Calculated properties

We ran r2SCAN+rVV10 on monoclinic cesium aluminum arsenide (Cs$_{3}$Al$_{2}$As$_{3}$) (#11) and found that its energy above hull is 0.0 meV/atom, its cohesive energy is 3.13 eV/atom and its density is 4.49 g/cm³.